With scalar-relativistic ωB97M-V, we obtain for the N–Rb pair (neutral atoms, isolated) (lowest state found, E(AB) − E(A) − E(B)) (remark: not checked against measurements) an interatomic potential at 0.15 Å of 8687.5 eV, an interatomic potential at 0.2 Å of 5035.3 eV, an interatomic potential at 0.25 Å of 3259.9 eV, an interatomic potential at 0.3 Å of 2185.9 eV, an interatomic potential at 0.35 Å of 1497.3 eV and an interatomic potential at 0.4 Å of 1055.0 eV.
Calculations on SiMe3(OMe) adsorbed on α-cristobalite SiO2(101) with 4.9 single silanols per nm² (coverage 0.61 per nm², intact) with r2SCAN+rVV10 yield a Bader charge on the adsorbate (net, positive for electron loss) of 0.05 e and an adsorbate-induced shift of the vacuum level of -0.40 eV.